When ZnSnSeTe [Amm2, No. 38] is calculated with MACE-MPA-0 (machine-learned potential) (remark: doubtful: it includes the strain energy of another functional's geometry), the formation energy is -0.13 eV/atom.
When C8H6N2O2Te4 [P-1] (+3% biaxial strain in the (010) plane) is calculated with rVV10 (remark: doubtful: the cell isn't fully relaxed), the volume is 15.2 Å³/atom.
When In4AsPSb2 [I-4, No. 82] is calculated with HSE12s, the calculated smallest direct gap is 0.536 eV.
We ran DFT-HSE06 on CdHg3MgTe5 [R3m] (at 1.5 GPa) and found that its change in volume is -3.424 %.
When C6N6O3 [P2_1/c, No. 14] (under 2 GPa) is calculated with r2SCAN+D3(BJ) (remark: without LO-TO splitting), the highest zone-center phonon frequency is 2340 cm-1.
When Na2LiAg3C6 [R32, No. 155] is calculated with DFT-r2SCAN (remark: doubtful: two programs disagree under PBEsol), the median energy of the optical transitions is 5.817 eV.
When VWB4 [Pmmm, No. 47] is calculated with MS-PBEl, the calculated band gap is 0.00 eV.
We ran PET-MAD-S 1.6 (machine-learned potential) on RbCuF6 [R-3, No. 148] and found that its lowest optical phonon at the zone centre (negative if imaginary) is 38.28 cm⁻¹.
When La3Cu2Zn4 [C2/m, No. 12] is calculated with r2SCAN+SOC, the calculated band gap is 0.00 eV.
When rhombohedral Ge4Sb2Te7 is calculated with r2SCAN+rVV10, the mean electron effective mass is 0.09 m_e.
When Au3Cu3Ga2 [Pmmm, No. 47] is calculated with DFT-PBEsol, the elastic Debye temperature is 186.8 K.
When MnCo2Pd9 [P4/mmm, No. 123] is calculated with PET-OMat-S (machine-learned potential) (remark: without LO-TO splitting), the highest zone-center phonon frequency is 210 cm-1.
We ran mBEEF on C8H8Cl4 [P21/c] and found that its calculated smallest direct gap is 4.298 eV.
We ran DFT-r2SCAN on ZrPdAuIn [F-43m, No. 216] (biaxial ε_∥ = +2%, (111) plane) and found that its volume is 19.1 Å³/atom.
When C18H12F4 [P-1, No. 2] is calculated with GLLB-SC (remark: doubtful), the hole mass (harmonic mean over directions) is 0.647 m_e.
When In3Al3P4As2 [P3m1, No. 156] (biaxial ε_∥ = +1%, (0001) plane) is calculated with DFT-PBEsol, the mean electron effective mass is 0.09 m_e.
When TiTe2 [P63mc] is calculated with DFT-HSE06 (remark: doubtful: it includes the strain energy of another functional's geometry), the formation energy is -0.83 eV/atom. Experiment gives TiTe2 (P-3m1) a formation enthalpy of -50.9 kcal/mol.
When HfSeI2 [R3m, No. 160] is calculated with DFT (LDA) (remark: doubtful: it relaxed to a cell whose proportions differ from the given one's by over 8%), the hole mass (harmonic mean over directions) is 1.035 m_e.
When MoB3 [R-3m] is calculated with rMS-RPBEl, the formation energy is -0.27 eV/atom.
We ran MACE-MPA-0 (machine-learned potential) on La2Co2PbGe3Si2 [Cm, No. 8] and found that its bulk modulus is 89 GPa.
We ran DFT-r2SCAN on ScHfAu4Si2 [Amm2, No. 38] and found that its density is 12.71 g/cm³, its mean distance to the nearest neighbour is 2.606 Å, its lattice constant a is 6.986 Å, its lattice constant b is 4.027 Å, its lattice constant c is 9.914 Å and its mean distance from the Au site to its 3 nearest neighbours is 2.578 Å.
We ran DFT-HSE06 on ZnNi5 [Cmmm, No. 65] (+3% uniaxial strain parallel to [100]) and found that its density of states within about 0.2 eV of the Fermi level is 0.342 states/eV per atom, its spin polarisation near the Fermi level is -40.56 % and its largest spin moment on one atom is 0.795 μB.
When SrPdCu4 [P-6m2, No. 187] (biaxial ε_∥ = +1.5%, (0001) plane) is calculated with HSE12s, the calculated band gap is 0.00 eV.
We ran SCAN+rVV10 on K2Hf2O5 [C2/m, No. 12] and found that its volume is 17.5 Å³/atom.